According to DFT-PBEsol, RhCoPtAl (space group Pmmm, orthorhombic) (spins parallel) has a near-Fermi-level density of states (DOS, window half-width ≈ 0.4 eV) of 1.245 states/eV per atom and a spin polarization around the Fermi energy of -25.75 %. At the v2-sregTM level, Mn3Co4Ga (space group I4/mmm, tetragonal) shows a near-Fermi-level density of states (DOS, window half-width ≈ 0.4 eV) of 0.692 states/eV per atom, a spin polarization around the Fermi energy of 56.85 % and a maximum local spin moment of 2.810 μ_B. At the DFT (LDA) level, Mo3Sb7 (space group Im-3m) (+2% uniaxial strain along [001], other dimensions held) shows a near-Fermi-level density of states (DOS, window half-width ≈ 0.4 eV) of 0.829 states/eV per atom. According to DFT-r2SCAN, V4Cu5O12 (space group C2/c, monoclinic) (remark: doubtful) has a near-Fermi-level density of states (DOS, window half-width ≈ 0.4 eV) of 0.334 states/eV per atom and a spin polarization around the Fermi energy of -19.97 %. According to optPBE-vdW, PdPtBi2O8 (space group P2/m, monoclinic) (on the lattice of NiPtBi2O8) (remark: doubtful: the average over energy may be far from the value at the Fermi level itself, and can even change the other way) has a near-Fermi-level density of states (DOS, window half-width ≈ 0.4 eV) of 0.361 states/eV per atom. At the DFT-PBEsol level, Pb5ZnSTe5 (space group P3m1) (on the lattice of Hg5ZnSTe5) shows a near-Fermi-level density of states (DOS, window half-width ≈ 0.4 eV) of 0.275 states/eV per atom. According to DFT-r2SCAN, CoNiSi (space group Pnma, orthorhombic) (at 10 GPa) has a near-Fermi-level density of states (DOS, window half-width ≈ 0.4 eV) of 0.732 states/eV per atom. According to AM05, In5GaNAs5 (space group Cm, monoclinic) has a near-Fermi-level density of states (DOS, window half-width ≈ 0.4 eV) of 0.120 states/eV per atom. According to r²SCAN+rVV10, Ge3Si6C5 (space group R3m, rhombohedral) (at 2 GPa) has a near-Fermi-level density of states (DOS, window half-width ≈ 0.4 eV) of 0.230 states/eV per atom. At the optPBE-vdW level, MoRuIrO6 (space group P3m1, trigonal) shows a near-Fermi-level density of states (DOS, window half-width ≈ 0.4 eV) of 0.325 states/eV per atom, a spin polarization around the Fermi energy of -12.60 % and a maximum local spin moment of 1.648 μ_B. At the DFT-PBEsol level, Pd3Te8 (space group R-3, rhombohedral) (at 8 GPa) shows a near-Fermi-level density of states (DOS, window half-width ≈ 0.4 eV) of 0.446 states/eV per atom. According to DFT-r2SCAN, Pt2Ni3CoAl6 (space group Amm2) has a near-Fermi-level density of states (DOS, window half-width ≈ 0.4 eV) of 0.387 states/eV per atom, a spin polarization around the Fermi energy of -8.84 % and a maximum local spin moment of 1.063 μ_B. At the DFT-PBEsol level, Zr3Pd2Ni2Bi2Sb2 (space group Pm, monoclinic) shows a near-Fermi-level density of states (DOS, window half-width ≈ 0.4 eV) of 0.485 states/eV per atom. According to WC, TiMo15 (space group Pm-3m) (remark: doubtful) has a near-Fermi-level density of states (DOS, window half-width ≈ 0.4 eV) of 0.542 states/eV per atom. At the DFT-PBEsol level, La3GeS2 (space group C2/m, monoclinic) (C2/m order) shows a near-Fermi-level density of states (DOS, window half-width ≈ 0.4 eV) of 0.362 states/eV per atom and a ΔE relative to the Immm configuration of 10.99 meV per atom. According to DFT-PBEsol, Sb3Te3O (space group P6_3/m, hexagonal) (on the lattice of Sb3Se3O) (remark: doubtful) has a near-Fermi-level density of states (DOS, window half-width ≈ 0.4 eV) of 0.370 states/eV per atom. According to optB86b-vdW, CrRu2MgZn (space group Pmmn, orthorhombic) has a near-Fermi-level density of states (DOS, window half-width ≈ 0.4 eV) of 0.840 states/eV per atom. According to DFT (LDA), Cd2Ta3O8 (space group C2/m, monoclinic) (on the lattice of Mg2Ta3O8) has a near-Fermi-level density of states (DOS, window half-width ≈ 0.4 eV) of 0.291 states/eV per atom. At the WC level, Ag2InSeS2 (space group Cc, monoclinic) (+1% biaxial strain in the (001) plane) (remark: doubtful: the average over energy may be far from the value at the Fermi level itself, and can even change the other way) shows a near-Fermi-level density of states (DOS, window half-width ≈ 0.4 eV) of 0.487 states/eV per atom. According to r²SCAN-L, In5Te6 (space group C2/m) has a near-Fermi-level density of states (DOS, window half-width ≈ 0.4 eV) of 0.321 states/eV per atom. At the DFT-PBEsol level, FeCo3 (space group Pmmn, orthorhombic) (at 7.5 GPa) shows a near-Fermi-level density of states (DOS, window half-width ≈ 0.4 eV) of 1.616 states/eV per atom, a spin polarization around the Fermi energy of 9.72 % and a maximum local spin moment of 2.157 μ_B. According to DFT-PBEsol, PdV7Ge4 (space group P-3m1, trigonal) has a near-Fermi-level density of states (DOS, window half-width ≈ 0.4 eV) of 0.986 states/eV per atom. At the BEEF-vdW level, CrPt5 (space group Pm, monoclinic) (on the lattice of CrAu5) shows a near-Fermi-level density of states (DOS, window half-width ≈ 0.4 eV) of 1.368 states/eV per atom and a maximum local spin moment of 3.031 μ_B. At the r²SCAN+SOC level, Al3B3Sb4As2 (space group P3m1) (-2.4% biaxial strain in the (0001) plane) shows a near-Fermi-level density of states (DOS, window half-width ≈ 0.4 eV) of 0.135 states/eV per atom, a strain energy of 13.12 meV per atom and a half-trace of the in-plane stress tensor (compression negative) of -3.669 GPa. At the r²SCAN+SOC level, Nb6Cr5Ni (space group Immm, orthorhombic) (-1.2% uniaxial strain along [001]) shows a near-Fermi-level density of states (DOS, window half-width ≈ 0.4 eV) of 0.903 states/eV per atom. At the DFT-PBEsol level, Al2CrTeO8 (space group Cmmm, orthorhombic) shows a near-Fermi-level density of states (DOS, window half-width ≈ 0.4 eV) of 0.176 states/eV per atom, a spin polarization around the Fermi energy of 92.44 % and a maximum local spin moment of 1.976 μ_B. According to DFT-r2SCAN, lacunar spinel Nb4GaS8 has a near-Fermi-level density of states (DOS, window half-width ≈ 0.4 eV) of 0.500 states/eV per atom. At the r²SCAN+rVV10 level, CaMgW4O10 (space group Amm2, orthorhombic) (on the lattice of CaMgV4O10) shows a near-Fermi-level density of states (DOS, window half-width ≈ 0.4 eV) of 0.257 states/eV per atom. At the DFT-r2SCAN level, Sr3Fe2O4I2 (space group I4/mmm, tetragonal) shows a near-Fermi-level density of states (DOS, window half-width ≈ 0.4 eV) of 0.238 states/eV per atom, a spin polarization around the Fermi energy of -73.03 %, a Hill-averaged shear modulus G_H of 21.67 GPa, a Young's modulus E in the Hill approximation of 53.52 GPa, a stiffness matrix element C11 of 121.4 GPa and a stiffness matrix element C12 of 65.29 GPa. According to DFT-HSE06, Ti3NbSiC2 (space group Cmcm, orthorhombic) has a near-Fermi-level density of states (DOS, window half-width ≈ 0.4 eV) of 0.287 states/eV per atom. At the DFT-r2SCAN level, pyrite lithium superoxide (at 5 GPa) shows a near-Fermi-level density of states (DOS, window half-width ≈ 0.4 eV) of 1.147 states/eV per atom. At the r²SCAN+rVV10 level, Ti3AlN2 (space group P63/mmc) shows a near-Fermi-level density of states (DOS, window half-width ≈ 0.4 eV) of 0.436 states/eV per atom.